DFT results

CrNiSi2 (space group C2/m) by r²SCAN → largest atomic moment 1.31 μB, magnetisation 0.00 T, size of the spin polarisation at Fermi level 0.00 %, lead of parallel spins over the best other order -24 meV per magnetic atom
Ba2NiSbO6 (space group R-3m) by r²SCAN → largest atomic moment 1.67 μB, magnetisation 0.00 T, lead of parallel spins over the best other order -15 meV per magnetic atom
V2O3 (space group Pbca) by r²SCAN+U → largest atomic moment 1.56 μB, magnetisation 0.00 T, lead of parallel spins over the best other order -10 meV per magnetic atom; vs measured: V2O3 (monoclinic, C2/c): ordered moment 1.25 μB (for V, antiferromagnetic phase)
BiInNbTe5 (space group P3) by r²SCAN+rVV10 (remark: the magnetic order is undecided) → largest atomic moment 1.34 μB, magnetisation 0.05 T, size of the spin polarisation at Fermi level 60 %, lead of parallel spins over the best other order 0.0 meV per magnetic atom